Q: What does PBEsol ΔSCF on r²SCAN+rVV10 geometries give for a surface In atom (bonded to 5 O; 1.5 Å below the adsorbate-free surface's top heavy atom) beside the adsorbed product of the step O-ZnEt* + H2O → O-Zn(OH)* + C2H6 (earlier: ZnEt2 binds at O-H and loses Et as C2H6) on hydroxylated bixbyite In₂O₃(111) surface with 3.4 bridging OH groups per nm² (coverage 0.56 × 10¹⁴ cm⁻²) (remark: its lab check passed, but had no case like this; the product may have lower forms)?
A: The In 3d5/2 core-level shift with respect to the substrate line is 0.50 eV.